Simulation summary

Within DFT-r2SCAN, InAlO<sub>3</sub> (Pnma) is found to have a shear modulus of 118 GPa and a modulus of elasticity in tension of 301 GPa. Ni3SiBi2 (P63/mmc) was studied in DFT-r2SCAN, where its density ρ equals 9.47 g cm⁻³, its E<sub>compound</sub> − E<sub>competing</sub> phases equals 82 meV per atom, its cohesive energy per atom equals 4.07 eV atom⁻¹ and its D(E<sub>F</sub>) equals 0.40 per eV per atom. Within the study of a defect in HSE06 (with r2SCAN+rVV10's lattice and size correction), H<sub>i</sub> in Ca<sub>4</sub>Sn<sub>3</sub>Te<sub>7</sub> (R-3m) is found to have a depth of the defect donor level from the conduction band edge (HSE06 hybrid functional) of 1.23 eV, an acceptor transition level of the defect above the valence band maximum (HSE06) of 0.36 eV, a HSE06 trap depth of the deepest defect level, relative to the nearest band edge of 0.36 eV and an E<sub>f</sub>(H_i⁺, E<sub>F</sub> = E<sub>VBM</sub>) from HSE06 referenced to H<sub>2</sub>(g) of 1.67 eV. ScHf<sub>6</sub>TaGe<sub>16</sub> (C2) was studied in DFT-r2SCAN, where its heat of formation equals -0.4 eV atom⁻¹. La<sub>2</sub>CoCuGe<sub>2</sub>N<sub>2</sub> (P-4m2) was studied in DFT-PBEsol, where its bulk modulus K equals 134 GPa. Within DFT-r2SCAN, zavaritskite (BiOF) (P4/nmm) is found to have a calculated smallest valence-to-conduction band separation at the same k-point of 3.77 eV. As measured, it has a band gap of 3.6 eV (direct). Within the study of a defect (r2SCAN+rVV10, against HSE06's band edges), H<sub>i</sub> in CdZn<sub>3</sub>Te<sub>4</sub> (I-42m) is found to have a defect formation energy for a midgap Fermi level, minimized over the allowed atomic chemical potentials of 2.19 eV. Within DFT-r2SCAN, LaNiSi (I41md) is found to have a density ρ of 6.11 g cm⁻³, an E<sub>compound</sub> − E<sub>competing</sub> phases of 26 meV per atom, a cohesive energy per atom of 5.15 eV atom⁻¹ and a D(E<sub>F</sub>) of 0.80 per eV per atom. Within DFT-HSE06, K<sub>3</sub>Mo<sub>4</sub>O<sub>12</sub> (R-3) is found to have a calculated band gap of 2.6 eV. Within DFT-r2SCAN, Sn<sub>9</sub>Bi<sub>6</sub>OSe<sub>2</sub> (Cm) is found to have a shear modulus of 13 GPa and a modulus of elasticity in tension of 33 GPa. Sn<sub>7</sub>Ge<sub>24</sub>MoSbTe<sub>31</sub> (R3m) was studied in r2SCAN+rVV10, where its volume per atom equals 28 Å³ per atom. Within DFT-r2SCAN, TaNb<sub>5</sub>C<sub>6</sub> (P6<sub>3</sub>/mcm) is found to have a magnetization M of 0.0 μB per atom. Within r2SCAN, from the Fermi surface, NiRu2Al3 (P-3m1) is found to have a direction-averaged plasma frequency of 5.16 eV. The (011) surface of Ac2Pd6Si (Pmmn) was studied in RPBE, where its DFT-RPBE adsorption energy E<sub>ad</sub> of molecularly adsorbed CO<sub>2</sub> equals -0.56 eV. K<sub>2</sub>CuNbOTe<sub>3</sub> (P2<sub>1</sub>/c) was studied in DFT-r2SCAN, where its density ρ equals 4.20 g cm⁻³, its E<sub>compound</sub> − E<sub>competing</sub> phases equals 33 meV per atom and its cohesive energy per atom equals 3.86 eV atom⁻¹. Within DFT-r2SCAN, Ti<sub>2</sub>ZnO (Cmcm) is found to have a bulk modulus K of 158 GPa. Ca<sub>3</sub>In<sub>2</sub>Si<sub>3</sub>O<sub>12</sub> garnet (ion: Li, by: interstitial, directions: 1) was studied in a learned potential (on structures that it relaxed and DFT didn't), where its ML-potential diffusion barrier for interstitial lithium along the most favourable path equals 0.40 eV. V<sub>2</sub>O<sub>5</sub> (P-4m2) was studied in DFT-r2SCAN (remark: no self-trapped carrier was found), where its self-trapping energy E<sub>ST</sub> for electrons equals 0.00 eV. Pa<sub>2</sub>ZrN<sub>3</sub> (P-3m1) was studied in DFT-r2SCAN, where its volume per atom equals 14 Å³ per atom. Ir<sub>3</sub>Ga (P6<sub>3</sub>/mmc) was studied in DFT-r2SCAN, where its volume per atom equals 14 Å³ per atom. WAs2O7 (C2) was studied in r2SCAN+U, where its volume per atom equals 15 Å³ per atom. Within DFT-r2SCAN, Ti<sub>2</sub>FeCo<sub>3</sub>GaGe (Cmme) is found to have a bulk modulus K of 179 GPa. Within DFT-r2SCAN, a neutral La vacancy in La3Ag4Sn4 (Immm) is found to have a net magnetic moment of the vacancy supercell relative to the pristine supercell of 0.00 μB. Ag<sub>47</sub>BiS<sub>24</sub> (Amm2) was studied in r2SCANh, where its density ρ equals 6.65 g cm⁻³.